* Al substituting for Ti at the (011) twin boundary in C54 TiSi2, one solute atom per 1.13 nm², with a the shortest axis and c the longest: RPBE (remark: not checked against measurements) ΔE_seg for the lowest-energy segregation site, bulk TiSi2 substitutional reference (negative = attractive) -0.49 eV
* S substituting for Ti at the coincidence interface of C54 TiSi2(001) with Si-terminated 3C-SiC(111), one solute in every 0.59 nm², 3:7 surface cells coincident, 10.7° twist, SiC lattice strained by 1.6% and 1%, axes ordered from a (shortest) to c (longest): PBEsol (remark: not checked against measurements; an idealized interface, with no sites tried inside the SiC; the solute relaxes over 1 Å off that site) ΔE_seg for the lowest-energy segregation site, bulk TiSi2 substitutional reference (negative = attractive) -2.61 eV
* S substituting for Si at the metastable form of the coincidence interface of C54 TiSi2(001) with N-terminated TiN(111), one solute in every 1.38 nm², 7:19 surface cells coincident, 4.2° twist, TiN lattice strained by -3.1% and -3.6%, axes ordered from a (shortest) to c (longest): r²SCAN (remark: not checked against measurements; an idealized interface, with no sites tried inside the TiN; the clean interface may be only metastable) ΔE_seg for the lowest-energy segregation site, bulk TiSi2 substitutional reference (negative = attractive) -0.93 eV